DFT results

B2GP-PLYP-D3(BJ)//ωB97X-D3(BJ) gives the dissociative (e,2e) reaction of gas-phase RuI₃ leading to neutral RuI₂ and the I⁺ ion (remark: not checked against measurements; includes a large, rough spin-orbit shift) a 0 K thermochemical threshold energy of 12.11 eV.
r2SCAN-D4//ωB97X-D3(BJ) gives the gas-phase dissociative electron attachment e⁻ + CuCp(OH2) → CuCp⁻ + H2O (remark: not checked against measurements; a structure keeps a stray imaginary mode) a 0 K thermochemical threshold energy of -0.03 eV.